crystal  space group  case  method  remark  result
fluorite-type PtIn2  -  magnesium substitutional on indium (MgIn), 6.25% Mg  DFT-PBEsol  -  D(E) averaged from about 0.4 eV below to about 0.4 eV above E_F 0.399 states/eV per atom
delta-Pd2Al3  P-3m1  -  DFT (LDA)  -  D(E) averaged from about 0.4 eV below to about 0.4 eV above E_F 0.241 states/eV per atom
MoVS4  P-3m1, No. 164  bromine substitutional on sulfur (Br_S) (site 4 of 4), 4.17% Br  r2SCAN+D3(BJ)  -  D(E) averaged from about 0.4 eV below to about 0.4 eV above E_F 0.235 states/eV per atom; electron spin polarization in an energy window around E_F -24.44 %; total spin moment per cell 5.073 μ_B; largest atomic spin magnetic moment 0.832 μ_B
C15 ZrFe2  -  cobalt substitutional on iron (CoFe), 1 in 16  DFT-PBEsol  -  D(E) averaged from about 0.4 eV below to about 0.4 eV above E_F 1.002 states/eV per atom; electron spin polarization in an energy window around E_F -19.62 %; total spin moment per cell 22.86 μ_B; largest atomic spin magnetic moment 1.725 μ_B
VMoO2  P-3m1  -  DFT-PBE  doubtful  D(E) averaged from about 0.4 eV below to about 0.4 eV above E_F 0.618 states/eV per atom
Hf3CN2  P-3m1, No. 164  -  WC  -  D(E) averaged from about 0.4 eV below to about 0.4 eV above E_F 0.279 states/eV per atom
ordered Sn0.2Ge0.8  Imm2, No. 44  arsenic substitutional on germanium (AsGe) (site 5 of 5), 6.25% As  PBE+D3(BJ)  -  D(E) averaged from about 0.4 eV below to about 0.4 eV above E_F 0.149 states/eV per atom
β-Ti3Au  Pm-3n  Hf substituting for Ti, 16.7% Hf  DFT-PBEsol  -  D(E) averaged from about 0.4 eV below to about 0.4 eV above E_F 1.068 states/eV per atom
Pt3In7  Im-3m, No. 229  gallium substitutional on indium (GaIn) (7-fold site), 7.14% Ga  DFT-r2SCAN  doubtful  D(E) averaged from about 0.4 eV below to about 0.4 eV above E_F 0.272 states/eV per atom
ordered Cd0.6Zn0.4O  R-3m, No. 166  neutral cadmium vacancy defect (VCd) (site 1 of 2), 30-atom cell  DFT-PBEsol  -  D(E) averaged from about 0.4 eV below to about 0.4 eV above E_F 0.348 states/eV per atom
TiCoGa5  P4/mmm, No. 123  tungsten substitutional on titanium (WTi), 1 in 4  DFT-PBE  -  D(E) averaged from about 0.4 eV below to about 0.4 eV above E_F 0.511 states/eV per atom
Au2Ag7Sn3  Amm2  -  DFT-PBEsol  -  D(E) averaged from about 0.4 eV below to about 0.4 eV above E_F 0.285 states/eV per atom
ordered Hf0.25Zr0.5Ti0.25Si2  Cm, No. 8  neutral zirconium vacancy defect (VZr) (site 2 of 2), 36-atom cell  DFT-r2SCAN  -  D(E) averaged from about 0.4 eV below to about 0.4 eV above E_F 0.225 states/eV per atom
TaW3Ge4Si4  Cm, No. 8  -  DFT-PBEsol  -  D(E) averaged from about 0.4 eV below to about 0.4 eV above E_F 0.242 states/eV per atom; enthalpy of mixing ΔH_mix from the Cm end members WGeSi and TaGeSi -8.041 meV atom⁻¹
β-cobalt monoaluminide  -  -  DFT-PBE  doubtful  D(E) averaged from about 0.4 eV below to about 0.4 eV above E_F 0.436 states/eV per atom
Zr5C2N3  R-3m, No. 166  hafnium substitutional on zirconium (HfZr) (site 3 of 3), 6.67% Hf  BLYP  -  D(E) averaged from about 0.4 eV below to about 0.4 eV above E_F 0.261 states/eV per atom
InGaNAs  P3m1, No. 156  -  DFT-PBE  -  D(E) averaged from about 0.4 eV below to about 0.4 eV above E_F 0.289 states/eV per atom
ordered Hf0.5Zr0.5SeTe  P3m1, No. 156  bismuth substitutional on tellurium (BiTe) (next to 3 Zr), 12.5% Bi  optB88-vdW  -  D(E) averaged from about 0.4 eV below to about 0.4 eV above E_F 0.280 states/eV per atom
VNbC2  R-3m, No. 166  -  revTPSS  -  D(E) averaged from about 0.4 eV below to about 0.4 eV above E_F 0.457 states/eV per atom
TiNb2CN2  P-3m1, No. 164  manganese substitutional on titanium (MnTi), 1 in 4  DFT-PBE  -  D(E) averaged from about 0.4 eV below to about 0.4 eV above E_F 0.415 states/eV per atom; electron spin polarization in an energy window around E_F -0.67 %; total spin moment per cell 4.072 μ_B; largest atomic spin magnetic moment 3.816 μ_B
A15 trivanadium silicide  -  neutral antisite silicon on the vanadium sublattice (Si_V), 32-atom cell  DFT-r2SCAN  -  D(E) averaged from about 0.4 eV below to about 0.4 eV above E_F 0.907 states/eV per atom
CuS2  Pa-3  Se substituting for S, 1 in 16  DFT-PBEsol  -  D(E) averaged from about 0.4 eV below to about 0.4 eV above E_F 0.495 states/eV per atom
zeta-Nb4C3  -  neutral carbon vacancy defect (VC) (site 2 of 2), 28-atom cell  DFT-PBEsol  -  D(E) averaged from about 0.4 eV below to about 0.4 eV above E_F 0.450 states/eV per atom
filled skutterudite LaFe4Sb12  -  ruthenium substitutional on iron (RuFe), 25% Ru  DFT-PBE  doubtful  D(E) averaged from about 0.4 eV below to about 0.4 eV above E_F 0.349 states/eV per atom; electron spin polarization in an energy window around E_F -10.13 %